| compound | space group | case | theory | remark | overall reaction energy per atom removed [eV] |
|---|---|---|---|---|---|
| LiF(100) | - | reaction Li* + F* + PEt3(g) → Li vacancy + LiF(PEt3)(g) at a top Li atom (originally bonded to 5 F), 1.18 nm² cell | ωB97M-V//r2SCAN+rVV10 | not checked against measurements | 3.32 |
| bulk LaCl3 crystal | P63/m | etch reaction LaCl3(s) + PEt3(g) → LaCl3(PEt3)(g) | r2SCAN+rVV10 | - | 2.13 |
| MgF2(110) | - | reaction Mg* + 2 F* + NH3(g) → Mg vacancy + MgF(NH2)(g) + HF(g) at a top Mg atom (originally bonded to 5 F), 1.58 nm² cell | RPBE//r2SCAN+rVV10 | r2SCAN+rVV10 missed its lab check on which materials etch | 5.67 |
| BaF2(111) | - | reaction Ba* + 2 F* + 2 CO(g) → Ba vacancy + BaF2(CO)2(g) at a top Ba atom (originally bonded to 7 F), 1.48 nm² cell | HSE06-D3(BJ)//r2SCAN+rVV10 | not checked against measurements | 5.44 |
| bulk CuCl2 crystal | C2/m | etch reaction CuCl2(s) + CH3COOH(g) → CuCl(CH3COO)(g) + HCl(g) | rev-vdW-DF2//r2SCAN+rVV10 | only r2SCAN+rVV10 has a lab check's verdict | 1.65 |
| fivefold site on the (01-12) surface of GaF3 | - | reaction Ga* + 3 F* + 3 iPrOH(g) → Ga vacancy + Ga(OiPr)3(g) + 3 HF(g) at a top Ga atom (originally bonded to 5 F), 2.01 nm² cell | HSE06-D3(BJ)//r2SCAN+rVV10 | r2SCAN+rVV10 missed its lab check on which materials etch | 4.87 |
| β-ZrF4(100) with one added ZrF4 unit | - | reaction Zr* + 4 F* + 2 SiI4(g) → ZrF2I2(g) + 2 SiFI3(g) at the added Zr atom (originally bonded to 6 F), 1.54 nm² cell | RPBE//r2SCAN+rVV10 | r2SCAN+rVV10 missed its lab check on which materials etch | -0.45 |
| fluorinated monoclinic HfO2(-111), with 18.3 F per nm² | - | reaction Hf* + 4 F* + 4 iPrOH(g) → Hf vacancy + Hf(OiPr)4(g) + 4 HF(g) at a top Hf atom (originally bonded to 6 F; already out on the surface, 6.3 Å from its lattice site), in a rebuilt form of the surface, 1.31 nm² cell | r2SCAN+rVV10 | this method missed its lab check on which materials etch; the surface has many rebuilt forms, and lower ones may exist; the surface is metastable, as it has a lower form | 4.37 |
| HfF4(100) | - | reaction Hf* + 4 F* + N2H4(g) → Hf vacancy + HfF4(N2H4)(g) at a top Hf atom (originally bonded to 6 F), 1.52 nm² cell | rev-vdW-DF2//r2SCAN+rVV10 | not checked against measurements | 1.69 |
| β-ZrF4(100) with one ZrF4 adunit | - | reaction Zr* + 4 F* + 3 H2O(g) → ZrF(OH)3(g) + 3 HF(g) at the added Zr atom (originally bonded to 6 F), 1.54 nm² cell | rev-vdW-DF2//r2SCAN+rVV10 | r2SCAN+rVV10 missed its lab check on which materials etch | 2.99 |
| InF3(01-12) | - | reaction In* + 3 F* + 2 CF3COOH(g) → In vacancy + InF(CF3COO)2(g) + 2 HF(g) at a top In atom (originally bonded to 6 F), 1.17 nm² cell | ωB97M-V//r2SCAN+rVV10 | r2SCAN+rVV10 missed its lab check on which materials etch | 3.97 |
| bare hexagonal La2O3(0001) | - | reaction La* + 3 HCl(g) + CO(g) → La vacancy holding 3 H + LaCl3(CO)(g) at a top La atom (originally bonded to 6 O), 1.20 nm² cell | r2SCAN+rVV10 | not checked against measurements | -1.53 |
| fluorine-passivated α-Al2O3(0001) with 10.2 fluorine atoms per nm² | - | reaction Al* + 3 F* + 3 H(Me2amd)(g) → Al vacancy + Al(Me2amd)3(g) + 3 HF(g) (Me2amd = N,N'-dimethylacetamidinate) at a top Al atom (originally bonded to 3 F and 3 O), in a rebuilt form of the surface, 1.37 nm² cell | RPBE//r2SCAN+rVV10 | r2SCAN+rVV10 missed its lab check on which materials etch; the surface has many rebuilt forms, and lower ones may exist | 4.33 |
| alpha-AlF3 (01-12), 6-fold coordinated site | - | reaction Al* + 3 F* + 2 Hacac(g) → Al vacancy + AlF(acac)2(g) + 2 HF(g) at a top Al atom (originally bonded to 6 F), 1.92 nm² cell | rev-vdW-DF2//r2SCAN+rVV10 | r2SCAN+rVV10 missed its lab check on which materials etch | 3.95 |
| MnCl2(10-14) | - | reaction Mn* + 2 Cl* + H2(g) → Mn vacancy + MnHCl(g) + HCl(g) at a top Mn atom (originally bonded to 5 Cl), 1.58 nm² cell | ωB97M-V//r2SCAN+rVV10 | r2SCAN+rVV10 missed its lab check on which materials etch | 4.72 |
| bulk ScF3 crystal | Pm-3m | etch reaction ScF3(s) + Htfac(g) → ScF2(tfac)(g) + HF(g) (tfac = trifluoroacetylacetonate) | ωB97M-V//r2SCAN+rVV10 | only r2SCAN+rVV10 has a lab check's verdict | 2.91 |
| amorphous HfOF2 | - | reaction Hf* + 4 F* + NH3(g) → Hf vacancy + HfF4(NH3)(g) at a top Hf atom (originally bonded to 6 F), 1.39 nm² cell | HSE06-D3(BJ)//r2SCAN+rVV10 | not checked against measurements; one site of one small amorphous model | 1.49 |
| LaF3(0001) | - | reaction La* + 3 F* + 2 Hacnac(g) → La vacancy + LaF(acnac)2(g) + 2 HF(g) (acnac = 4-iminopent-2-en-2-olate) at a top La atom (originally bonded to 9 F), 1.33 nm² cell | r2SCAN+rVV10 | this method missed its lab check on which materials etch | 6.50 |
| clean (111) surface of CuO | - | reaction Cu* + 2 HCl(g) + 2 NH3(g) → Cu vacancy holding 2 H + CuCl2(NH3)2(g) at a top Cu atom (originally bonded to 3 O), 1.39 nm² cell | HSE06-D3(BJ)//r2SCAN+rVV10 | not checked against measurements; another spin state is close in energy; r2SCAN+rVV10 distorts this crystal's cell | -2.65 |
| bulk FeCl2 crystal | C2/m | etch reaction FeCl2(s) + NH3(g) → FeCl2(NH3)(g) | r2SCAN+rVV10 | - | 0.85 |
| SnF4(001) | - | reaction Sn* + 4 F* + 3 SiBr4(g) → Sn vacancy + SnFBr3(g) + 3 SiFBr3(g) at a top Sn atom (originally bonded to 6 F), 1.65 nm² cell | RPBE//r2SCAN+rVV10 | r2SCAN+rVV10 missed its lab check on which materials etch | -1.51 |
| fluorinated rutile SnO2(110) surface with F coverage of 9.3 nm⁻² | - | reaction Sn* + 4 F* + 3 Hacnac(g) → Sn vacancy + SnF(acnac)3(g) + 3 HF(g) (acnac = 4-iminopent-2-en-2-olate) at a top Sn atom (originally bonded to 5 O and 1 F), 1.29 nm² cell | HSE06-D3(BJ)//r2SCAN+rVV10 | r2SCAN+rVV10 missed its lab check on which materials etch; sensitive to the slab's thickness | 5.52 |
| bulk NiF2 crystal | P42/mnm | etch reaction NiF2(s) + 2 Hhfac(g) → Ni(hfac)2(g) + 2 HF(g) | rev-vdW-DF2//r2SCAN+rVV10 | only r2SCAN+rVV10 has a lab check's verdict; a structure isn't fully relaxed; another spin state is close in energy | 0.25 |
| clean (01-12) surface of Cr2O3 | - | reaction Cr* + 3 CH3COOH(g) → Cr vacancy holding 3 H + Cr(CH3COO)3(g) at a top Cr atom (originally bonded to 5 O), 1.32 nm² cell | ωB97M-V//r2SCAN+rVV10 | r2SCAN+rVV10 missed its lab check on which materials etch; the last uptake includes an O atom's return to its site | -1.36 |